We ran r²SCAN on O at the asymmetric 33.6° grain boundary (-2 -13 5)/(-3 -3 2) (Σ33) in bcc Mo (lowest arrangement found, 1.43 solute atoms per nm²) (remark: not checked against measurements) and found that its per-solute average segregation energy vs. the ground-state site in bulk Mo, negative if bound is -2.64 eV.